Calculated properties

LC-ωPBE-D3(BJ)/SMD//B3LYP-D4 with no outer waters gives the aqueous conversion of [Ag(H2O)5]⁺ (trigonal bipyramidal, singlet) to [Ag(H2O)3]⁺ (trigonal planar, singlet) (balanced by liquid water) (remark: not checked against measurements; a structure keeps a stray imaginary mode) a standard Gibbs free energy change at 25 °C of -11.2 kJ/mol.

optB88-vdW on rev-vdW-DF2 geometries gives an ordered monolayer of the carboxylic acid C13H26O2 (R-COOH → RCOO* + H*, R = dodecyl, H* on a surface anion) on TiO2(101) (anatase, clean surface) (remark: not checked against measurements; a small difference, which magnifies errors) a ΔE per added molecule (2.58 → 3.45 molecules/nm², ΔE < 0 favorable) of -2.7 eV and a ΔE per added molecule (3.45 → 5.17 molecules/nm², ΔE < 0 favorable) of -2.6 eV.

RPBE predicts that D022 Al3Hf [I4/mmm] (D022 structure) (remark: not checked against measurements) has an AFS (sum of spin-up and spin-down) of 19.7 Å⁻², an average Fermi velocity of 7.24 ×10⁵ m/s and a N(EF) of 0.317 states/(eV atom).

LAK on r2SCAN geometries predicts that an O atom (bonded to 3 In; 2.91 Å from the defect) at interstitial H (charge +1; as a hydroxyl; nearest metals In at 2.5 Å, In at 2.5 Å, In at 2.7 Å, In at 2.8 Å and In at 2.9 Å) in a-In2O3 (remark: such values missed their lab check; a learned potential made the glass) has a nuclear quadrupole coupling constant C_Q of ¹⁷O of 3.36 MHz.

RPBE ΔSCF on r2SCAN+rVV10 geometries predicts that a C atom (bonded to 3 H and S) of gaseous methanethiol (MeSH) (isolated molecule) has a binding energy Eb of the carbon 1s level with respect to the vacuum level on a scale anchored to one measured peak of 291.54 eV and a C 1s core-level shift with respect to C bound to 4 H atoms in gaseous CH4 of 0.70 eV.

PBE0-D3(BJ)//ωB97X-D3(BJ) gives the gas-phase reaction HfCpCl3 + cyclo[NHSiH2NHSiH2] → Hf(NHSiH2NHSiH2(cyclo[CHCHCHCHCH]))Cl3 (second reactant: a molecular model of a silazane ring of two Si; surface modeled: silicon nitride) (remark: not checked against measurements; the new group bends back onto the metal, which a surface may not allow; a structure keeps a stray imaginary mode) a H(products) − H(reactants) at 298 K of -26.7 kJ/mol.

scalar-relativistic CCSD(T) predicts that an isolated pair of neutral Ni and Br atoms (lowest electronic state found, relative to the separate atoms) (remark: not checked against measurements) has an interatomic potential at 1.5 Å of 6.375 eV, an interatomic potential at 1.6 Å of 2.427 eV, an interatomic potential at 1.8 Å of -1.636 eV and an interatomic potential at 2 Å of -3.051 eV.

r2SCAN meta-GGA predicts that W-doped Cu Σ5 (210)[001] symmetric tilt grain boundary (fcc) (one solute atom per 0.86 nm²) (remark: only its sign was checked against measurements) has a change in Griffith work of interfacial separation per solute atom (Rice-Wang, negative if embrittling), solute kept at the site where cleavage finds it of 1.60 eV and a change in ideal work of separation per area, solute remaining where cleavage leaves it of 0.30 J m⁻².

DFT (PBEsol) gives a (112) slab of scandium trialuminide (Al3Sc) (L12 structure, unreconstructed, vicinal to (111), lowest-energy edge termination in PBEsol at midway chemical potentials, whose least coordinated atom is Sc with 7 neighbours, with 0.33 more Sc atoms per period than the crystal and its terraces would have) (remark: not checked against measurements) an E_vac − EF of 3.88 eV.

rev-vdW-DF2 predicts that atomic H overlayer on the Al-Ru co-terminated (110) face of RuAl (1.01 nm² cell) (remark: not checked against measurements) has an adlayer formation energy per adsorbate at 15.8/nm², with gas-phase H2 as the reference state of -0.53 eV, an adlayer formation energy per adsorbate at 17.8/nm², with gas-phase H2 as the reference state of -0.50 eV, an adlayer formation energy per adsorbate at 21.7/nm², with gas-phase H2 as the reference state of -0.45 eV and an adlayer formation energy per adsorbate at 23.7/nm², with gas-phase H2 as the reference state of -0.42 eV.

RPBE on r2SCAN geometries predicts that Re substituting for Ta in amorphous TaN (mean over sites) (remark: not checked against measurements; a learned potential made the glass) has a formation energy of the substitutional atom, bulk Re and Ta references of 2.31 eV.

transition-state theory on r2SCAN-D4//PBE0-D3(BJ) predicts that the gas-phase reaction GeCl3(OEt) → GeCl3(OH) + C2H4 (remark: not checked against measurements) has a log10 k_uni (s⁻¹) in the high-pressure limit at 200 °C of -11.3, a log10 k_uni (s⁻¹) in the high-pressure limit at 300 °C of -6.9 and a log10 k_uni (s⁻¹) in the high-pressure limit at 400 °C of -3.8.